Simulation summary

Q: What does revTPSS give for Pd₃Pt₂RuSi₃ (space group Pm) (-1.5% [100] uniaxial strain)?
A: The average DOS within approximately ±0.2 eV of the Fermi level is 0.404 states/eV per atom.

Task: estimate the GGA-PBEsol result for CsLuC2O6 (space group C2/c) (+1% uniaxial strain along [100]).
Answer: electron effective mass m* 1.04 m0

Q: What does GGA-PBE give for AgBi₂Cu₂Ni₃ (space group Pmm2)?
A: The average volume per atom is 16.3 Å³ per atom.

Q: What does vdW-DF give for a free-standing 2D crystal of MoS₄V (+1% in-plane uniaxial strain perpendicular to the shortest lattice vector)?
A: The work function Φ is 6.13 eV.